Calculations on Ge2IrNiPd2 (P-4m2, no. 115) (uniaxial [100] strain of +2.4%) with DFT-PBEsol yield a lattice constant c of 6.334 Å, a density of 11.74 g/cm³, a mean distance to the nearest neighbour of 2.415 Å, a shortest distance from Ge to its first shell of neighbours of 2.407 Å, a longest distance from Ge to its first shell of neighbours of 2.720 Å and a mean transverse strain of -0.927 %.